Simulation summary

Cd2HgF6 in Immm | DFT (LDA) | atomic volume 12.8 A^3/atom
Al2CoLi in Fm-3m | PW91 | atomic volume 12.7 A^3/atom